DFT results

| Compound | Symmetry | Case | Functional | Remark | Result |
|---|---|---|---|---|---|
| Ti2N | P42/mnm | neutral titanium-site vacancy (VTi) | optB86b-vdW on r²SCAN geometries | not checked against measurements | E_form vs. elemental bulk Ti 3.94 eV |
| α-cristobalite SiO2(101) surface with 4.9 single silanol groups per nm² | - | band of the Si-O stretch of OH bonded to Hf and Si (mixed with the motion of the slab's own bonds; one mode per cell) at the reacting site after the step Hf-O-H* + ZrCl4 → Hf-O-ZrCl3* + HCl (earlier: HfCl4 binds at O-H and loses Cl as HCl, then H2O replaces the grafted group's Cl with OH, releasing HCl (three times)), 1.6 nm² cell | rev-vdW-DF2 | not checked against measurements; the product may have lower forms; less sure, as it couples to atoms that were held | infrared intensity per cell for polarization perpendicular to the surface 7.0 km/mol |
| bixbyite In2O3 | Ia-3 | substitutional scandium impurity at the indium site (ScIn), charge +1, spin 1/2, on the In site with 6 O at a mean 2.19 Å, about C1 symmetry, nucleus: O with 1 Sc at 2.19 Å and 3 In at 2.21 to 2.52 Å, with the most spin | PBEsol on HSE06 geometries | - | isotropic hyperfine parameter a for ¹⁷O -16.9 MHz; b(¹⁷O) in A∥ = a + 2b -63.8 MHz; CQ(¹⁷O) -6.15 MHz; Voronoi spin population of the atom 0.433 electrons |
| surface-hydroxylated m-HfO2(-111) (2.3 OH_t and 2.3 OH_br per nm²) | - | surface O atom (bonded to 3 Hf, and to Hf of the adsorbate; 2.1 Å below the adsorbate-free surface's top heavy atom) beside the adsorbed product of the step O-H* + (O)2Hf(NMe2)2* → (O)3Hf(NMe2)* + HNMe2 (earlier: Hf(NMe2)4 binds at O-H and loses NMe2 as HNMe2, then the grafted group loses NMe2 as HNMe2 to another O-H), coverage 0.76 per nm² | r²SCAN ΔSCF on r²SCAN+rVV10 geometries | its lab check passed, but had no case like this; the product may have lower forms | O 1s XPS binding energy referred to the vacuum level of the surface before adsorption and calibrated to a single measured peak 534.76 eV; oxygen 1s core-electron binding energy shift (ΔCEBE) from the same level in the substrate -0.45 eV; initial-state contribution to the O 1s core-level shift relative to the substrate peak -0.46 eV; final-state term of ΔEB(O 1s) relative to the substrate peak 0.01 eV |
| diamond cubic Si | Fd-3m | lattice vacancy next to the oxygen interstitial (V_{Si}–O_{i}), charge -1, spin 1/2, about C2v symmetry, nucleus: Si with 4 Si at 2.36 to 2.37 Å, 3.97 Å from the atom with the most spin, mean of 2 alike | PBEsol on HSE06 geometries | rough, as it's sensitive to the k-mesh; the isotropic part lacks core polarization | ²⁹Si isotropic hyperfine coupling constant -8.06 MHz; silicon-29 dipolar hyperfine coupling constant (A∥ − A_iso)/2 -2.39 MHz |
| oxygen vacancy in amorphous indium–gallium–zinc oxide (In:Ga:Zn atomic ratio 3:2:1) | - | 174-atom sample no. 3 | HISS + transition-state theory with r²SCAN prefactors | a learned potential made the glass; not checked against measurements; corrected for the glass's own relaxation | log10(D [cm²/s]) (q = +2, T = 100 °C) -19.5; log10(D [cm²/s]) (q = +2, T = 200 °C) -15.8; log10(D [cm²/s]) (q = +2, T = 300 °C) -13.4; log10(D [cm²/s]) (q = +2, T = 400 °C) -11.7 |
| In at the coincidence interface of Cu(111) with bcc Ta(110) | - | substituting on the most compressed Cu site, one solute atom per 0.78 nm², matched at 14:10 surface cells, rotated by 10.2°, Ta strained by 3.1% and -2.7% | DFT (r2SCAN) | not checked against measurements; an idealized interface, with no sites tried inside the Ta | segregation energy relative to a substitutional site in bulk Cu (negative = favorable segregation) 0.15 eV |
| wurtzite AlN doped with O (6.25% of anion sites), charge-compensated by cation vacancies (2.08% of cation sites) | - | stress-free, Al47N45O3 cell, uniform polarization reversal through the layered hexagonal structure | DFT (r2SCAN) | the same calculation in r2SCAN+rVV10 missed its lab check; real films switch at far lower fields | intrinsic coercive field from max. dE/dP along the path, forward switching 31.0 MV/cm; ideal coercive field from the steepest point of the switching energy profile, backward 31.1 MV/cm |
| the gas-phase dissociative ionization e⁻ + TiHF3 → TiF3⁺ + H + 2 e⁻ | - | - | PBE0-D3(BJ)//ωB97X-D3(BJ) | not checked against measurements | thermodynamic threshold (T = 0 K) 11.63 eV |
| bare Ru(0001) | - | band of the skeletal bend at C bonded to two C and N (mixed with the skeletal bend at CH bonded to two C and Ru; the 2nd highest in wavenumber of 3 such; one mode per cell) at the reacting site after the step aniline → NHPh* + H* (aniline dissociates at a bond to H), 1.0 nm² cell | r²SCAN+rVV10 | the product may have lower forms | relative weight of the specified vibration in the band 31 % |
| gas-phase dissociation Li(O2CH)⁺ (rearranged) → Li⁺ + O2CH | - | - | ωB97M-V//ωB97X-D3(BJ) | not checked against measurements | ΔE_diss(0 K) 1.44 eV |
| reactant complex of the gas-phase reaction HfI4 + cyclo[NHSiH2NHSiH2] → Hf(cyclo[NSiH2NHSiH2])I3 + HI | - | singlet; second reactant: a molecular model of a silazane ring of two Si; surface modeled: silicon nitride | r²SCAN-D4//ωB97X-D3(BJ) | not checked against measurements; a structure keeps a stray imaginary mode | enthalpy at 298 K with respect to the infinitely separated reactants -72.4 kJ/mol |
| InGaZnO4 | P2/m | substitutional hafnium impurity at the indium site next to a gallium-site vacancy (HfIn–VGa), with its cations ordered, in its lowest form at each charge | DD-r²SCAN | not checked against measurements | relaxation volume (charge state -2, electron reservoir at the VBM) 1.7 Å^3; relaxation volume for q = -2, EF at the CBM -5.7 Å^3; gradient of formation energy against tensile biaxial strain, (001) plane, charge -2, p-type limit (EF at VBM) -241 meV/%; dE^f/dε under [100] uniaxial tension, charge state -2, EF = EV -32 meV/% |
| the gas-phase oxidative addition Ir(EtCp)(CO) + H2 → IrH2(EtCp)(CO) | - | - | ωB97M-V//ωB97X-D3(BJ) | this method missed its lab check on transition metals' reaction enthalpies; strong spin-orbit coupling is left out | ΔH_rxn at 298 K -249.2 kJ/mol; reaction free energy ΔG at 100 °C and 1 bar -197.1 kJ/mol; reaction free energy ΔG at 200 °C and 1 bar -182.8 kJ/mol; reaction free energy ΔG at 300 °C and 1 bar -168.3 kJ/mol; reaction free energy ΔG at 400 °C and 1 bar -153.7 kJ/mol |
| clean Cu(111) | - | O atom (bonded to H and C, and to Cu of the surface; donating an H bond to O) of intact adsorbed hexafluoroacetylacetone (enol), coverage 1.14 per nm² | PBEsol ΔSCF on r²SCAN+rVV10 geometries | its lab check passed, but had no case like this | oxygen 1s electron binding energy below the Fermi level after calibration against a single experimental peak 532.38 eV |
| NH3(ads) layer on TaN(10-11) (ε phase, N-term.) | - | 1.12 nm² cell | RPBE//rev-vdW-DF2 | not checked against measurements | mean adsorption energy per adsorbate at 0.9 per nm² (negative values mean binding) -1.22 eV; mean adsorption energy per adsorbate at 3.6 per nm² (negative values mean binding) -1.04 eV; mean adsorption energy per adsorbate at 4.5 per nm² (negative values mean binding) -0.77 eV; mean adsorption energy per adsorbate at 5.4 per nm² (negative values mean binding) -0.56 eV |
| amorphous In-Ga-O with In:Ga = 1:1 | - | Ga atom (bonded to 4 O; 3.05 Å from the defect) at an O vacancy (charge 0; the missing O was bonded to 1 In and 2 Ga; nearest metals Ga at 1.6 Å, In at 1.6 Å, Ga at 2.7 Å, Ga at 3.0 Å and In at 3.2 Å) | DFT (r2SCAN) | not checked against measurements; a learned potential made the glass; with the core hole its sign may differ | initial-state gallium 1s core-electron binding energy minus its mean value in the film without defects -0.12 eV; initial-state chemical shift of the Ga 1s XPS binding energy from the same atom's defect-free value -0.01 eV |
| a Si dangling bond (backed by two Ge and one Si) near the interface of HfO2/SiO2 on Si0.75Ge0.25(001) strained to Si | - | 0.6 Å into the Si0.75Ge0.25 from interface 4, the lower (001) face of Si0.75Ge0.25 against SiO2, total charge 0, reaction: Si-H + HF → Si-F + H2 | RPBE | one path at one site in one model; not checked against measurements | relative energy of the initial configuration (zero: neutral passivated defect alone + gaseous HF) 0.46 eV; energy at the top of the reaction barrier, taking the isolated uncharged passivated site plus HF in vacuum as zero 1.94 eV; ΔE_rxn (separated reactants → separated products) -0.53 eV |
| substitutional nitrogen impurity (N_O) in amorphous In-Ga-Zn-O of composition In:Ga:Zn = 5:1:3 | - | at an O site originally bonded to Zn at 1.99 Å, In at 2.05 Å, In at 2.09 Å, Fermi level at the conduction band minimum, against ½N2 and ½O2 | DFT (r2SCAN) | a learned potential made the glass; not checked against measurements, and a related check on crystals missed; one site in one model; in a larger cell the conduction band may take its electrons | formation energy in charge state -1 4.78 eV |
| reaction CO* → C* + O* on Si-terminated C54-TiSi2(111) precovered with 13.2 Si per nm² | - | 1.36 nm² cell | rev-vdW-DF2 | not checked against measurements; the surface itself rearranges; the search may have missed a lower arrangement of the layer | reaction energy E_rxn, non-interacting separate adsorbates -1.35 eV |
| the aqueous cleavage of the In-O bond of In(OH)F(H2O)-OIn(OH)2(H2O) (a cluster model of In2O3) by HCl | - | 3 further explicit waters, etchant at 1 mol/L, its parts already together, a path on which the metal first binds the new group | LC-ωPBE-D3(BJ)/SMD//B3LYP-D4 | this method missed its lab check; the change with temperature is unreliable; the metal has fewer neighbors than in many solids, so may react far more easily than its film; the metal may hold too few waters; ωB97M-V's barriers on metals are below measured ones; forms with a further bridge, which can be much lower, were left out | common logarithm of the transition-state theory (TST) rate per bond per second with 1 molar pre-associated etchant at 80 °C 6.4 |
| gaseous ZnH(OSiMe3) | - | name: hydrido(trimethylsiloxo)zinc | binary-encounter-Bethe (BEB) theory on Hartree-Fock orbitals with an ωB97M-V threshold | not checked against measurements | electron-impact ionisation rate coefficient for Maxwellian electrons at kT = 2 eV 3.5e-16 m³/s; electron-impact ionisation rate coefficient for Maxwellian electrons at kT = 3 eV 3e-15 m³/s; electron-impact ionisation rate coefficient for Maxwellian electrons at kT = 5 eV 2e-14 m³/s; electron-impact ionisation rate coefficient for Maxwellian electrons at kT = 10 eV 1.1e-13 m³/s |
| the gas-phase addition MoO2Cl2 + SiH2Cl2 → MoO(SiH2ClO)Cl3 | - | - | PBE0-D3(BJ)//ωB97X-D3(BJ) | not checked against measurements | ΔH_rxn at 298 K -19.8 kJ/mol |
| amorphous phase of In-Ga-Zn-O with 1:3:2 cation stoichiometry | - | O atom (bonded to 1 In and 3 Ga at 1.94 to 2.23 Å), defect-free, quenched sample 3 | DFT (r2SCAN) | such values missed their lab check; a learned potential made the glass; the sign means little, as η is near 1 | ¹⁷O quadrupole coupling C_Q (eQV_zz/h) -1.89 MHz; electric field gradient asymmetry parameter 0.93 |
| Si2ON2 | Cmc21 | C on Si's site | r²SCAN with HSE06 band edges | an unsure finite-size correction | ZPL (h⁺ capture at q = -2) 5.12 eV; dFC (hole capture, initial charge state -2) 2.08 eV; mean phonon energy ħω for hole capture at q = -2 84 meV; lower bound on the electron–phonon coupling strength (Huang–Rhys S) for hole capture at defect charge -2 24.8; classical nonradiative hole-trapping barrier (defect charge -2 before capture) 1.11 eV; PL band width W(300 K) for hole capture by the -2 state 1.02 eV |
| wet-etch step in which aqueous OH⁻ breaks the Si-N bond of the SiCN cluster model Si(CH3)(NH2)2-NHSiH3 | - | 3 further explicit waters, etchant at 1 mol/L, an alternative to the lowest path found, associative path | PBE0-D3(BJ)/SMD//B3LYP-D4 | this method missed its lab check; ωB97M-V's Si-N barriers are far below those from measured etch rates | activation free energy at 25 °C (largest rise from the reactants or any earlier minimum) 75.1 kJ/mol |
| surface decomposition of MoOI2* to MoOI* + I* on the Si termination of Mo3Si(110) | - | - | rev-vdW-DF2 | this method missed its lab check | forward barrier Ea,fwd, referenced to the adsorbed reactant 0.28 eV |
| beta-Ga2O3 | - | substitutional nitrogen impurity at the oxygen site (NO), charge +2, spin 1/2, on the O site with 3 Ga at a mean 1.91 Å, about C1 symmetry, nucleus: Ga with 5 O at 1.92 to 2.09 Å and 1 N at 2.10 Å, 2.1 Å from the atom with the most spin | PBEsol on HSE06 geometries | - | CQ(⁶⁹Ga) -6.64 MHz; Voronoi spin population of the atom 0.001 electrons |
| the reaction Mo(CH2CHCH2)Cp(CO)2(g) + 3 H2(g) → Mo(s) + 4 C2H4(g) + 2 CO(g) | - | - | r²SCAN+rVV10//rev-vdW-DF2 | this method missed its lab check, putting depositions too far uphill | electronic energy of reaction 2.50 eV; Gibbs free energy change at 200 °C for gaseous reactants and products each at 1 bar 0.75 eV; Gibbs free energy change at 300 °C for gaseous reactants and products each at 1 bar 0.34 eV; Gibbs free energy change at 400 °C for gaseous reactants and products each at 1 bar -0.06 eV |
| heavily Sn-doped 4H-SiC (P6_3mc) with 6.25% substitution on the C sublattice (3.0×10²¹ cm⁻³) | - | periodic array of neutral dopants, site beside 4 Si (hexagonal), at the undoped r2SCAN lattice, site symmetry 3m, no spin-orbit coupling | HSE06 on r²SCAN geometries | not checked against measurements; another form is close in energy, and other methods may prefer it; the doped cell is a semimetal | doped-to-undoped conduction band velocity ratio at the filling level for one electron per dopant, corrected for supercell band folding 0.94; spectral weight of the unfolded conduction band at the level corresponding to one electron per dopant 75 %; Sn-derived fraction of the conduction band (CB) at the nominal Fermi level for one electron per impurity 5.3 %; percentage contribution of the replaced atom to the undoped conduction band, at the level it would fill to if each dopant gave one electron 1.5 % |
| reaction Ti(HN(CH3)2)(N(CH3)2)N* → Ti(N(CH3)2)N* + HN(CH3)2* on N/Ti-terminated TiN(100) | - | - | harmonic transition-state theory on rev-vdW-DF2 | this method missed its lab check on barriers | log10(kf/s⁻¹) at 200 °C 1.9; log10(kf/s⁻¹) at 300 °C 3.8; log10(kf/s⁻¹) at 400 °C 5.2; log10 kb (s⁻¹ per site, unit coverages) at 300 °C 8.9 |
| surface reaction N(CH3)2* → CH3NCH2* + H* on the Si-terminated IrSi(011) surface (axes b < a < c) | - | - | RPBE//rev-vdW-DF2 | not checked against measurements | reaction energy E_rxn, non-interacting separate adsorbates 0.53 eV |